Computed values

Calculations on trigonal SrZn$_{2}$As$_{2}$ (P$\bar{3}$m1, no. 164) with hybrid DFT (HSE06) yield a computed band gap of 1.15 eV.